Calculated properties

| Compound | System | Functional | Remark | Surface stress component parallel to the 7.00 Å lattice vector (positive = tensile) [N/m] | Surface stress f<sub>⊥</sub> (perpendicular to the 7.00 Å cell edge, positive for tension) [N/m] | Absolute shear surface stress along the 7.00 Å lattice vector [N/m] |
|---|---|---|---|---|---|---|
| cubic ZrO<sub>2</sub> (111) slab model (space group P-43m, 5 cation layers, no substrate) | at -3% biaxial strain, bare, held to its symmetry | r²SCAN+rVV10 | not checked against measurements; keeps its phase only while its symmetry is held | 5.73 | 5.72 | 0.01 |